Task: estimate the PET-OMAD-S (machine-learned potential) result for Au3Cu3Sn5Bi (space group P3m1).
Answer: cell volume per atom 20.8 Å^3/atom

Task: estimate the LDA result for CdNiSeTe (space group R3m).
Answer: calculated electronic band gap 0.00 eV

Q: What does PBE+D3(BJ) give for Bi₂Cd (space group I4/mmm)?
A: The average DOS within approximately ±0.2 eV of the Fermi level is 0.568 states/eV per atom.

Q: What does PBE give for tetragonal lead titanate (space group P4mm) (under 4 GPa) (remark: doubtful)?
A: The static relative permittivity is 88.8.
Measurements on PbTiO3 (P4mm) at ambient pressure find a static permittivity of 200 (ceramic, approximate).